[r²SCAN+rVV10] NdBrF2 (R-3m): E_ST (electron) = 0.54 eV, electron polaron level below the CBM = 1.72 eV